Simulation summary

We ran rev-vdW-DF2 on the band of the O-H stretch of hydrogen-bonded OH bonded to Si (one mode per cell) at the reacting site after the step O-HfCl3* + H2S → O-HfCl2(SH)* + HCl (earlier: HfCl4 binds at O-H and loses Cl as HCl) on α-cristobalite SiO2(101) with 4.9 single silanols per nm² (1.6 nm² cell) (remark: such values missed their lab check in r2SCAN+rVV10; the product may have lower forms) and found that its ω_harm is 3251 cm⁻¹.

We ran GGA-PBEsol on the band of the bend of SiH bonded to four Si (mixed with the bend of GeH bonded to three Si; 2 modes per cell) at the reacting site before the step H* + H* → H2(g) (at an adatom and the nearest rest atom (Si-H and Ge-H)) on otherwise clean Si(111)-2×2 with adatoms (lateral cell size 1.5 nm²) and found that its harmonic vibrational frequency (intensity-weighted average) is 540 cm⁻¹.

We ran rev-vdW-DF2 on the band of the rock of CH3 bonded to Si (mixed with the antisymmetric Si-C stretch of CH3 bonded to Si; the 2nd highest in wavenumber of 3 such; 2 modes per cell) at the reacting site after the step O-H* + SiMe3(NMe2) → O-SiMe3* + HNMe2 on hydroxylated α-Al2O3(1-102) (4.1 terminal OH/nm², 4.1 bridging OH/nm²) (lateral cell size 1.2 nm²) (remark: such values missed their lab check in r2SCAN+rVV10; the product may have lower forms) and found that its harmonic vibrational frequency (intensity-weighted average) is 741 cm⁻¹.

We ran rev-vdW-DF2 on the band of the antisymmetric deformation of CH3 bonded to Al and Mo (the lower in wavenumber of 2 such; one mode per cell) at the reacting site after the step AlMe3 → AlMe2* + Me* on clean Mo(110) surface (lateral cell size 1.1 nm²) (remark: such values missed their lab check in r2SCAN+rVV10; the product may have lower forms) and found that its ω_harm is 1288 cm⁻¹.

We ran r²SCAN on a pair made of Ga-site Cd and Ga-site B in wurtzite GaN in No. 186 (charge -1, C1 symmetry, local vibrational mode: the 3rd highest of 7) (remark: may lie within the host's longitudinal optical band) and found that its harmonic vibrational wavenumber is 757 cm⁻¹ and its harmonic vibrational frequency with the defect's ¹¹B replaced by ¹⁰B is 766 cm⁻¹.

We ran r2SCAN+rVV10 on a gain peak (mostly the rock of CH3 bonded to N) in the infrared difference spectrum (after less before, reacting groups only, field normal to the surface, 20 cm-1 line width) of the step SiMe3(NMe2) → SiMe3* + NMe2* on θ_O = 0.5 ML on W(110), threefold hollow sites, (2×1) (lateral cell size 1.1 nm²) (remark: such values missed their lab check in r2SCAN+rVV10; the product may have lower forms) and found that its ω_harm is 1205 cm⁻¹.

We ran rev-vdW-DF2 on the band of the bend of OH bonded to Ga and In (the higher in wavenumber of 2 such; one mode per cell) at the reacting site before the step O-H* + O-SiH2(NHtBu)* → (O)2SiH2* + tBuNH2 (earlier: SiH2(NHtBu)2 binds at O-H and loses NHtBu as tBuNH2) on amorphous InGaZnO4 with 6.9 OH per nm² (1.2 nm² cell) (remark: such values missed their lab check in r2SCAN+rVV10; one small patch, and a learned potential made the glass) and found that its ω_harm is 1153 cm⁻¹.

When the band of the rock of NH2 bonded to Si (the lower in wavenumber of 2 such; 2 modes per cell) at the reacting site after the step N-H* + HfCl4 → N-HfCl3* + HCl on β-Si3N4(10-10) with 4.5 NH2 and 4.5 NH per nm² (1.3 nm² cell) is calculated with GGA-PBEsol (remark: such values missed their lab check in r2SCAN+rVV10; the product may have lower forms; less sure, as it couples to atoms that were held), the harmonic vibrational frequency (intensity-weighted average) is 850 cm⁻¹.

We ran HSE06 at r2SCAN's lattice on C on Al's site in wurtzite AlN in P63mc (charge +2, Cs symmetry, local vibrational mode: the 2nd highest of 3) and found that its harmonic vibrational wavenumber is 1133 cm⁻¹.

When the band of the bend of SiH bonded to three Ir (the lower in wavenumber of 2 such; one mode per cell) at the reacting site after the step SiH3* → SiH2* + H* (earlier: SiH4 dissociates at its bond to H) on bare Ir(111) (1.0 nm² cell) is calculated with GGA-PBEsol (remark: such values missed their lab check in r2SCAN+rVV10; one H had left the Si atom beforehand, which the equation doesn't show; the product may have lower forms), the ω_harm is 529 cm⁻¹.

When the band of the antisymmetric C-H stretch of CH3 bonded to Al and Ru (one mode per cell) at the reacting site after the step AlMe3 → AlMe2* + Me* on Ru(0001), with a quarter layer of O in hcp hollows (2×2) (lateral cell size 1.0 nm²) is calculated with r2SCAN+rVV10 (remark: such values missed their lab check in r2SCAN+rVV10; the product may have lower forms), the ω_harm is 3065 cm⁻¹, the Morse estimate of the anharmonic vibrational wave number is 2935 cm⁻¹ and the ν̃_harm with H replaced by ²H is 2269 cm⁻¹.

When the band of the bend of OH bonded to two Hf (mixed with the symmetric Hf-O stretch of OH bonded to two Hf; the 6th highest in wavenumber of 6 such; one mode per cell) at the reacting site after the step O-H* + TaCl5 → O-TaCl4* + HCl on hydroxylated monoclinic HfO2(-111) with terminal and bridging OH densities of 2.3 and 2.3 nm⁻² respectively (lateral cell size 1.3 nm²) is calculated with r2SCAN+rVV10 (remark: such values missed their lab check in r2SCAN+rVV10; the product may have lower forms; less sure, as it couples to atoms that were held), the ω_harm is 560 cm⁻¹.

We ran HSE06 at r2SCAN's lattice on C on As's site next to Se on As's site in zinc-blende GaAs in F-43m (charge 0, Cs symmetry, local vibrational mode: the 3rd highest of 3, mainly a stretch of Ga-C) and found that its harmonic vibrational frequency (64-site supercell, single k-point) is 557 cm⁻¹.

When a pair made of In-site W and O-site N in c-In2O3 (charge +2, C1 symmetry, local vibrational mode: the 2nd highest of 6, mostly of atoms other than the defect's N) is calculated with r²SCAN (remark: its lab check passed, but had no case like this), the harmonic vibrational wavenumber is 692 cm⁻¹ and the harmonic vibrational frequency with the defect's ¹⁴N replaced by ¹⁵N is 691 cm⁻¹.

When N on Se's site next to Ta on W's site in 2H-WSe2 in P63/mmc (2H polytype, at the measured lattice, charge 0, Cs symmetry, local vibrational mode: the highest of 4) is calculated with RPBE, the harmonic vibrational wavenumber is 596 cm⁻¹.

When a pair made of the O self-interstitial and Zr-site Si in monoclinic ZrO2 in No. 14 (charge +1, at a 3-fold site of O, C1 symmetry, local vibrational mode: the only one, mainly a stretch of O-O) is calculated with RPBE at r2SCAN's lattice (remark: its lab check passed, but had no case like this), the harmonic vibrational wavenumber is 1012 cm⁻¹.

When a pair made of a H interstitial and a P vacancy in 3C-GaP (charge -1, Cs symmetry, local vibrational mode: the 3rd highest of 3, a bend or wag of H across its bond to Ga) is calculated with r²SCAN (remark: less sure, as it changed much with one k-point), the harmonic vibrational wavenumber is 527 cm⁻¹.

When a pair made of a Te vacancy and Te-site N in zinc-blende ZnTe (charge +1, Cs symmetry, local vibrational mode: the 3rd highest of 6 found about its light atoms, mainly a stretch of Zn-N) is calculated with HSE06 at r2SCAN's lattice (remark: the structure may be metastable in r2SCAN; further local modes may be missing), the harmonic vibrational frequency (64-site supercell, single k-point) is 485 cm⁻¹.

We ran r2SCAN+rVV10 on the band of the C-H stretch of CH bonded to three C (the higher in wavenumber of 2 such; 3 modes per cell) at the reacting site after the step C-H* + Hf(NMe2)4 → C-Hf(NMe2)3* + HNMe2 on H-passivated diamond(111) with a single H on each top-layer C (lateral cell size 0.9 nm²) (remark: the product may have lower forms) and found that its harmonic vibrational frequency (intensity-weighted average) is 3011 cm⁻¹, its Morse estimate of the anharmonic vibrational wave number is 2888 cm⁻¹ and its ν̃_harm with H replaced by ²H is 2211 cm⁻¹.